DFT results

Within r2SCAN+rVV10, the reaction Ga-O-H* + InMe3 → Ga-O-InMe2* + CH4 (next cycle's ligand exchange; following O-H* + GaMe3 → O-GaMe2* + CH4 and then O-GaMe2* + H2O → O-GaMe(OH)* + CH4 and then O-GaMe(OH)* + H2O → O-Ga(OH)2* + CH4; the grafted Ga is bonded to one O and one OH of the surface) on SiO2(101) (α-cristobalite, 4.9 single silanols/nm²) (1.63 nm² supercell) (remark: not checked against measurements; the reference surface relaxed to a lower form; the starting fragment isn't quite the equation's) is found to have a ΔE_ads of the pre-reaction complex (negative when bound) of -1.07 eV, an energy of the separated products relative to the separated reactants of -1.87 eV, a reaction energy from isolated reactants to adsorbed products (before desorption) of -1.91 eV and a desorption energy of the gas-phase product of 0.03 eV.